Ba2YCu3O7 [Pmmm] | RPBE | isotropic modulus of rigidity: 47.0 GPa | polycrystalline Young's modulus E: 120 GPa | Poisson coefficient ν in the isotropic approximation: 0.275 | c11: 191 GPa | c12: 102 GPa | c13: 45.5 GPa [measured: shear modulus 38.5 GPa (291 K, bulk YBCO with microcracks), Young's modulus 189 GPa (orthorhombic, 300 K, TSMG-textured, AFM force spectroscopy), Poisson's ratio 0.163 (4.2% porosity, nominal oxygen content)]
YAG (YAG) [Ia-3d] | BLYP | isotropic modulus of rigidity: 102 GPa | polycrystalline Young's modulus E: 252 GPa | Poisson coefficient ν in the isotropic approximation: 0.240 | c11: 290 GPa | c12: 97.1 GPa | c13: 97.1 GPa [measured: shear modulus 113 GPa, Young's modulus 280 GPa (garnet, 300 K), Poisson's ratio 0.25 (single crystal), C11 333 GPa (cubic), C12 106.4 GPa (cubic, single crystal, 298 K)]
Ba4Ge3S9Cl2 [P6_3], at the r2SCAN+rVV10 geometry | DD-RSH-CAM with spin-orbit coupling | calculated minimum direct energy gap: 4.76 eV [measured: band gap 2.91 eV (hexagonal)]
strontium peroxide [I4/mmm] | DFT (LDA) | heat of formation: -2.26 eV/atom [measured: formation enthalpy -641.42 kJ/mol, or -2.216 eV/atom (298 K)]